First-principles data

* tetragonal (P42/nmc) ZrO2 with La on 6.25% of the cation sites and compensating vacancies on 1.56% of the O sites, stress-free, one quasi-random Zr30La2O63 cell: r²SCAN+rVV10 La effective coordination number 7.2, d$_{mean}$(La), bond length 2.415 Å, Zr effective coordination number 6.6, d$_{mean}$(Zr), bond length 2.152 Å, O effective coordination number 3.3, d$_{mean}$(O), bond length 2.160 Å
* diamond cubic Si in Fd$\bar{3}$m, No. 227, interstitial zirconium atom, charge 0, spin 1, about C3v symmetry, nucleus: Si with 4 Si at 2.33 to 2.35 Å, 4.54 Å from the atom with the most spin, mean of 6 alike: DD-PBE0 on HSE06 geometries (remark: the ground state is unsure; not fully relaxed) atomic spin population (Voronoi partitioning) 0.009 electrons
* reaction MoCp(CO)2* → Mo(CO)2* + (Cp)* on Mo(321): rev-vdW-DF2 (remark: this method missed its lab check; the saddle has no imaginary mode on a rigid slab; the barrier may be too low, as DFT didn't follow the whole path; the saddle is mainly another motion than the bond's breaking) E$_a$ from the adsorbed reactant 0.32 eV
* α-cristobalite SiO2(101) with 4.9 single silanols per nm², reaction O-HfBr3* + NH3 → O-HfBr2(NH2)* + HBr (co-reactant's ligand exchange; following O-H* + HfBr4 → O-HfBr3* + HBr; the grafted Hf is bonded to one O and one OH of the surface), 1.63 nm² cell: transition-state theory on RPBE//r²SCAN+rVV10 (remark: r2SCAN+rVV10 missed its lab check on barriers; the products lie above the transition state) log₁₀ of the rate of crossing the barrier from the gas, per free site, in s⁻¹, at p = 1 Torr and T = 300 °C -6.9, log₁₀ of the rate of crossing the barrier from the gas, per free site, in s⁻¹, at p = 1 Torr and T = 400 °C -5.7, log10 of the rate constant in s⁻¹ from the adsorbed state at 100 °C -8.9, log10 of the rate constant in s⁻¹ from the adsorbed state at 200 °C -4.4, log10 of the rate constant in s⁻¹ from the adsorbed state at 300 °C -1.5, log10 of the rate constant in s⁻¹ from the adsorbed state at 400 °C 0.6
* Zn in place of one Ni atom 0.5 Å below the Ni/Si-terminated NiSi(111) surface, axes b < a < c: rev-vdW-DF2 Zn height above the topmost atoms of the clean surface -0.27 Å, Zn offset from the lattice site 0.38 Å, shortest Zn–Si distance 2.50 Å, shortest Zn–Ni distance 2.51 Å, atoms-in-molecules (AIM) charge of zinc 0.21 e, max. host atom displacement 1.12 Å
* slab model of the tetragonal HfO$_2$ (100) surface (P42/nmc, free-standing, 8 cation layers), indices referred to a 3.6 × 3.6 × 5.2 Å cell, 1 × (2 N substituting for 3 O) per 37 Å² surface cell on each side: r²SCAN+rVV10 (remark: not checked against measurements; it may have no barrier to the lower form; only metastable; the k-mesh can miss a band edge) electron affinity from the bulk CBM, averaged over both surfaces 1.27 eV
* B2 CdSc, r2SCAN-optimized geometry: LAK + Boltzmann transport with a constant mean free path (remark: the same calculation in r2SCAN missed its lab check) weak-field ordinary Hall coefficient at 295 K 1.45 ×10⁻¹⁰ m³/C
* amorphous In-Ga-Zn oxide (In:Ga:Zn = 1:1:2), Zn atom (bonded to 5 O; 3.37 Å from the defect) at interstitial H (charge -1; as H on metal; nearest metals Zn at 1.7 Å, In at 2.1 Å, Zn at 2.3 Å, Ga at 2.6 Å and In at 3.2 Å): r2SCAN (remark: not checked against measurements; a learned potential made the glass; usually not the lowest form at this charge; without the cell's charged background, about 0.2 eV higher per unit of positive charge; with the core hole its sign may differ) ΔE$_B$(Zn 1s, initial state) with respect to the pristine-film Zn average -0.34 eV, defect-induced initial-state shift in the Zn 1s binding energy of the same atom -0.06 eV
* GaN (wurtzite), Sc content 25% of cation sites, (0001) growth plane, +2% biaxial strain, disorder represented by a single quasi-random Ga$_{36}$Sc$_{12}$N$_{48}$ supercell: r²SCAN+rVV10 mean q$_B$(Ga) 1.64 e, mean q$_B$(Sc) 1.91 e, mean q$_B$(N) -1.71 e
* trigonal NNb$_2$ in P$\bar{3}$1m, No. 162, ruthenium dopant on a nitrogen site, lowest-energy inequivalent site: optB86b-vdW on r²SCAN geometries (remark: not checked against measurements) Ru impurity formation energy, referenced to bulk Ru and N$_2$ 7.07 eV
* gaseous CHBrI, name: bromoiodomethyl radical: ωB97M-V//ωB97X-D3(BJ) contribution of carbon 2p atomic orbitals to the molecular orbital that loses an electron on vertical ionization 57 %, contribution of iodine 5p atomic orbitals to the molecular orbital that loses an electron on vertical ionization 22 %, contribution of bromine 4p atomic orbitals to the molecular orbital that loses an electron on vertical ionization 18 %, root-mean-square radius of the orbital emptied on vertical ionisation 1.8 Å
* amorphous oxide with a metal composition of In:Ga:Zn = 3:1:1, O atom (bonded to 4 In; 3.97 Å from the defect) at interstitial H (charge -1; as a hydroxyl; nearest metals In at 2.5 Å, Zn at 2.7 Å, In at 2.7 Å, In at 2.8 Å and In at 3.1 Å): r2SCAN (remark: not checked against measurements; a learned potential made the glass; it may ionize in a larger cell; metals trap two of the electrons, and in HSE06 such forms are almost never as stable as charge +1; includes a lasting rearrangement of the glass; without the cell's charged background, about 0.2 eV higher per unit of positive charge; with the core hole its sign may differ) ΔE$_B$(O 1s, initial state) with respect to the pristine-film O average 0.20 eV, defect-induced initial-state shift in the O 1s binding energy of the same atom 0.01 eV
* α-quartz GeO$_2$, germanium–oxygen divacancy ($\mathrm{V_{Ge}}$–$\mathrm{V_{O}}$), ground-state configuration in each charge state: DD-r²SCAN (remark: the supercell may bias an open shell's anisotropy; not checked against measurements) formation energy shift per percent of tensile biaxial (001) strain, q = +1, at E$_F$ = E$_V$ 110 meV/%, strain derivative of the defect formation energy for uniaxial stress along [100] (tensile strain positive), charge state +1, E$_F$ at the VBM, minimum over defect orientations -48 meV/%, maximum strain derivative of the defect formation energy over orientations, uniaxial tension along [100], charge state +1, Fermi level at the VBM 153 meV/%
* a Si dangling bond (backed by three C) near the interface of nitrided SiO2 on the polar faces of 4H-SiC, 0.7 Å into the 4H-SiC from interface 1, the Si face, (0001), of 4H-SiC against nitrided SiO2, total charge 0, reaction: Si-H + H2O → Si-OH + H2: HSE06 + transition-state theory with a kT/h prefactor (remark: one path at one site in one model; not checked against measurements) lg(k$_f$/s⁻¹), ZPE-corrected, at 125 °C -3.3, lg(k$_f$/s⁻¹), ZPE-corrected, at 400 °C 3.6, log10(k$_{rev}$/s⁻¹) with zero-point energy correction at 125 °C -21.7, log10(k$_{rev}$/s⁻¹) with zero-point energy correction at 400 °C -7.3
* reaction Cu(Cp)* + H* → Cu* + CpH* on Al-terminated θ-CuAl2(001): r²SCAN+rVV10//rev-vdW-DF2 (remark: this method puts whole depositions too far uphill; the surface itself rearranges) ΔE$_{rxn}$ (species adsorbed separately) -0.49 eV
* Al_S in free-standing monolayer 2H-WS$_2$: HSE06 favoured charge state q for E$_F$ in the middle of the gap 0.00 e, maximum stable defect charge q$_{max}$ 1 e, smallest stable q (signed) -1 e
* gaseous SiH(OMe)3, name: trimethoxysilane: B2GP-PLYP-D3(BJ)//ωB97X-D3(BJ) (remark: not checked against measurements) ionisation energy (vertical) 10.57 eV, first adiabatic ionization energy 9.84 eV
* gaseous [PbMe2]2: PBE0-D3(BJ) minimum Pb-C distance from the central atom to a ligand 2.254 Å, longest Pb-C bond length, centre to ligand 2.667 Å, partial charge on the central Pb from IAO population analysis 0.42 e, q(Pb) of the central atom from Bader analysis 0.68 e, M–M distance, where M is the central atom 2.911 Å
* bilayer of α-In2Se3 (fourfold side down) on α-In2Se3 (fourfold side up) in AcBbA AbBcA stacking, site order: bottom to top, uppercase = anion: optB86b-vdW (remark: not checked against measurements; a layer's own planes slip at some shifts, so it may keep its form only by symmetry; sensitive to the choice of valence shells) E − E(AcBbA BcCaB) 97.26 meV per unit cell, interlayer distance between facing atomic planes 3.810 Å
* amorphous In-Ga-Zn oxide (In:Ga:Zn = 1:1:4), O atom (bonded to 1 In, 1 Ga and 2 Zn; 2.89 Å from the defect) at an O vacancy (charge +2; the missing O was bonded to 1 In, 1 Ga and 1 Zn; nearest metals In at 2.3 Å, Zn at 2.5 Å, Ga at 2.7 Å, In at 3.4 Å and In at 3.5 Å): r2SCAN (remark: not checked against measurements; a learned potential made the glass; without the cell's charged background, about 0.2 eV higher per unit of positive charge; with the core hole its sign may differ) ΔE$_B$(O 1s, initial state) with respect to the pristine-film O average 0.26 eV, defect-induced initial-state shift in the O 1s binding energy of the same atom 0.42 eV
* cubic InP in F$\bar{4}$3m, No. 216, phosphorus monovacancy, spin magnetic moments of 1 and 0 μB in charge states +2 and +1, respectively: r²SCAN + one-dimensional multiphonon theory with HSE06 coupling (remark: one charge is never the lowest (negative U); one vibration describes it poorly; one charge would lose its carrier to a band; other routes probably dominate; such values missed their lab check badly, and real capture can be far faster) electron trapping cross-section at 300 K, direct multiphonon mechanism, trap charge +2 before capture 1.9e-18 cm²
* one extra In atom in porous carbon-doped silicon oxide (SiCOH) with two methyl groups for each three Si, E$_F$ = (E$_{VBM}$ + E$_{CBM}$)/2: PBEsol on r²SCAN geometries (remark: not checked against measurements; the glass is a bond-switching model) lowest-energy charge state 1 e
* clean Cu(111) surface, tetrakis(ethylmethylamido)hafnium adsorbed on a full inhibitor layer of acetylacetone (enol) (bound by Hacac → C5H7O2* + ½ H2; 2.7 per nm²), less one molecule per cell,, surface cell area 1.48 nm², p = 10 Pa: transition-state theory on rev-vdW-DF2//r²SCAN+rVV10 (remark: not checked against measurements; with estimated vibrations) log10 θ$_{eq}$ of the intact molecule at 250 °C, neglecting reactions -8.1
* perovskite SrTiO$_3$ with 4 Sr replaced by Ca in a supercell of 8 formula units, epitaxial (001) film, in-plane biaxial strain of +2%, single quasirandom supercell in space group Pm, a ≤ b in pseudocubic notation: r²SCAN+rVV10 (remark: not checked against measurements; the perovskite cell's tilts and polarity may come from its cation order; for one orientation of the dopants; the cell is polar, so this may be a frozen ferroelectric's response; omits the quantum motion that keeps real SrTiO3 non-polar; includes local shifts around the defects) polarization P from ionic displacements and formal charges 34.4 μC/cm²